Computed values

α-cristobalite SiO2(101) with 4.9 single silanols per nm², band of the bend of OH bonded to Hf and Si (mixed with the Si-O stretch of OH bonded to Si; bend of OH bonded to Si; the higher in wavenumber of 2 such; 2 modes per cell) at the reacting site before the step Hf-O-H* + TiCl4 → Hf-O-TiCl3* + HCl (earlier: HfCl4 binds at O-H and loses Cl as HCl, then H2O replaces the grafted group's Cl with OH, releasing HCl (three times)), 1.6 nm² cell | DFT (PBEsol) (remark: not checked against measurements; rough, from few k-points) | infrared intensity (per cell, summed over both in-plane directions) 340 km/mol